Computed values

As measured, InS (orthorhombic, Pnnm) at ambient pressure has a band gap of 2.07 eV (4.2 K). We ran GW (G0W0@PBE) on hexagonal indium monosulfide [P63/mmc] (at 2 gigapascals) and found that its calculated band gap is 1.55 eV.
When trigonal ordered In0.25Ga0.75S [P3m1] is calculated with rev-vdW-DF2, the calculated band gap is 1.11 eV.